First-principles data

a-HfO₂ with an OH site density of 6.7 sites/nm², HfCl4 adsorbed on a full inhibitor layer of HCOOH (bound by HCOOH + OH* → CHO2* + H2O; 6.7 per nm²), 1.19 nm² cell, gas at 10 Pa / transition-state theory on ωB97M-V//r2SCAN+rVV10 (remark: not checked against measurements; one patch of a glass that a learned potential made; with estimated vibrations) / base-10 logarithm of the equilibrium fractional coverage of the intact adsorbate at 250 °C, without reactions -2.5
bare (100) face of TiN, Mo(CO)6 adsorbed on a full inhibitor layer of aniline (bound by aniline → C6H6N* + ½ H2; 4.5 per nm²), 1.78 nm² cell, gas at 10 Pa / transition-state theory on rev-vdW-DF2//r2SCAN+rVV10 (remark: not checked against measurements; with estimated vibrations) / base-10 logarithm of the equilibrium fractional coverage of the intact adsorbate at 250 °C, without reactions -11.0